Task: estimate the DD-PBE0 on HSE06 geometries result for C on O's site next to Ti on Hf's site in monoclinic HfO2 (P21/c) (charge -1, spin 1/2, on the O site with 4 Hf at a mean 2.20 Å, about C1 symmetry, nucleus: O with 3 Hf at 2.04 to 2.15 Å, 2.93 Å from the atom with the most spin) (remark: this charge is never the stable one).
Answer: Fermi contact hyperfine coupling a_iso of ¹⁷O -8.29 MHz, anisotropic ¹⁷O hyperfine coupling constant b (A∥ = a + 2b) -4.03 MHz, ¹⁷O quadrupole coupling constant -0.71 MHz and Voronoi atomic spin population ρ 0.028 electrons

Q: What does DD-PBE0 on HSE06 geometries give for the Zn-vacancy pair (Zn_Al–V_Al) in corundum (Al2O3) (charge -1, spin 3/2, about C1 symmetry, nucleus: O with 3 Al at 1.87 to 1.94 Å, with the most spin) (remark: the ground state is unsure)?
A: The Fermi contact hyperfine coupling a_iso of ¹⁷O is -18.3 MHz, the anisotropic ¹⁷O hyperfine coupling constant b (A∥ = a + 2b) is -42.3 MHz, the ¹⁷O quadrupole coupling constant is -13.8 MHz and the Voronoi atomic spin population ρ is 0.819 electrons.

Q: What does r²SCAN on HSE06 geometries give for Rh replacing Zr in baddeleyite (O2Zr) (charge +2, spin 3/2, about C1 symmetry, nucleus: O with 3 Zr at 2.06 to 2.14 Å, 5.25 Å from the atom with the most spin) (remark: a lower, rearranged state exists; in a test radical the isotropic part was over 25% off the all-electron value)?
A: The Fermi contact hyperfine coupling a_iso of ¹⁷O is -3.61 MHz and the anisotropic ¹⁷O hyperfine coupling constant b (A∥ = a + 2b) is -3.83 MHz.